Computed values

Crystal & Case & Theory & Remark & Result \\
\hline
grain boundary diffusion of C along the Σ5 (310)[001] symmetric tilt grain boundary in fcc Rh & - & DFT-PBEsol & the same calculation in r2SCAN missed its lab check & carbon interstitial migration energy in the [001] direction 0.76 eV; carbon interstitial migration energy in the [1$\bar{3}$0] direction 0.97 eV \\
C diffusion along the Σ9 (114)[1-10] symmetric tilt grain boundary in bcc W & - & DFT-PBEsol & the same calculation in r2SCAN missed its lab check & carbon interstitial migration energy in the [1$\bar{1}$0] direction 1.82 eV; carbon interstitial migration energy in the [22$\bar{1}$] direction 3.83 eV \\
C diffusion in bulk hcp Ru & - & DFT-PBEsol & the same calculation in r2SCAN missed its lab check & migration barrier of the interstitial C 1.58 eV \\
C diffusion along the coincidence interface of Rh(111) with Si-terminated 3C-SiC(111) & matched at 4:3 surface cells, rotated by 30°, SiC strained by 0.7% and 0.7% & DFT-r2SCAN & this method missed its lab check; an idealized interface & carbon interstitial migration energy in the [$\bar{1}$01] direction 1.38 eV; carbon interstitial migration energy in the [1$\bar{2}$1] direction 1.38 eV \\
in-plane C diffusion in the Σ5 (310)/[001] symmetric tilt GB of BCC Mo & - & RPBE & the same calculation in r2SCAN missed its lab check & carbon interstitial migration energy in the [001] direction 1.52 eV; carbon interstitial migration energy in the [1$\bar{3}$0] direction 1.52 eV \\